Simulation summary

gas-phase ligand-exchange TS for TiBr₄ + In(CH₃)₃ → Ti(CH₃)Br₃ + In(CH₃)₂Br, singlet path; ωB97X-D3(BJ); length of the breaking Ti–Br bond 2.37 Å; Mayer bond order of the breaking Ti–Br bond 1.03; length of the breaking In–C bond 2.19 Å; Mayer bond order of the breaking In–C bond 0.89; d(Ti–C) of the forming bond 3.02 Å; Mayer bond order of the forming Ti-C bond 0.16